First-principles data

formula & space group & system & theory & E_surf [J m⁻²] & measured \\
\hline
Rh3ZrB & No. 221 & (100) surface, terminated by a half layer of ZrRh, with Rh2B beneath & DFT-r2SCAN & 2.29 & - \\
MgN2O6 & No. 205 & (100) surface, terminated by a half layer of Mg, with O beneath & DFT-r2SCAN & 0.48 & - \\
Nb3ZrC4 & No. 166 & (01-12) surface, terminated by a half layer of ZrNb, with 2 C beneath & DFT-r2SCAN & 2.77 & - \\
In4Cu3Sr8N5 & No. 71 & (010) surface, Sr4InN2-terminated, with Cu3In2N beneath & DFT-r2SCAN & 0.66 & - \\
Cr2Nb2C3 & No. 12 & (001) surface, Cr-terminated, with C beneath & DFT-r2SCAN & 2.10 & - \\
ScNi4Sn & F-43m & (100) surface, ending in half a plane of Sc over 2 Ni & DFT-r2SCAN & 1.76 & - \\
LaBN2 & P-1 & (1-10) surface, ending in half a plane of N over B & DFT-r2SCAN & 1.09 & - \\
melilite-type ZnSr2Ge2O7 & - & (101) surface, terminated by O (out of GeO), with Sr, O, O, Ge (out of GeO) and O beneath & DFT-r2SCAN & 0.90 & - \\
orthorhombic CuLa2O4 & - & (001) surface, terminated by a half layer of O, with O beneath & DFT-r2SCAN & 1.06 & - \\
anatase TiO2 & No. 141 & (101) surface, O-terminated, with Ti beneath & DFT-r2SCAN & 0.70 & TiO2 (anatase, I41/amd): mean surface energy 0.7 J/m² \\
Cu2HgSiTe3S & Cm & (010) surface, ending in CuTe over HgSiTeS & r2SCAN+rVV10 & 0.56 & - \\
SbAsO4 & No. 11 & (001) surface, Sb-terminated, with 2 O beneath & r2SCAN+rVV10 & 0.26 & - \\
AlAuEr & No. 62 & (101) surface, ErAu-terminated, with Er beneath & DFT-r2SCAN & 1.25 & - \\
IrNb & No. 51 & (001) surface, Ir-terminated, with 2 Nb beneath & DFT-r2SCAN & 2.54 & - \\
ZrBa4N4 & No. 2 & (-113) surface, BaN-terminated, with Ba2ZrN2, BaN and BaN beneath & DFT-r2SCAN & 0.70 & - \\
NiTaGe & No. 62 & (210) surface, Ge-terminated, with Ta beneath & DFT-r2SCAN & 1.97 & - \\
double perovskite MnCoNd2O6 & - & (10-1) surface, O-terminated, with O, O and Nd2CoMn beneath & r2SCAN+U & 1.55 & - \\
Cr3Si-type PtNb3 & - & (100) surface, terminated by a half layer of Nb, with Nb2Pt beneath & DFT-r2SCAN & 2.51 & - \\
In3AgP2Te2 & No. 115 & (114) surface, In-terminated, with PTe beneath & r2SCAN+rVV10 & 0.57 & - \\
half-Heusler PdMgSb & - & (100) surface, terminated by a half layer of Pd, with MgSb beneath & DFT-r2SCAN & 1.03 & - \\
PbNiY & No. 62 & (101) surface, Y-terminated, with PbNiY beneath & DFT-r2SCAN & 1.03 & - \\
groatite (NaCaMn2H2P3O12) & - & (10-1) surface, terminated by O (out of MnPO2), with O, MnPO (out of MnPO2) and O beneath & r2SCAN+U & 0.64 & - \\
SnGaBa2As & No. 11 & (001) surface, Ba-terminated, with Sn beneath & r2SCAN+rVV10 & 0.59 & - \\
fibrous red P & - & (001) surface, P-terminated, with 3 P beneath & r2SCAN+rVV10 & 0.18 & - \\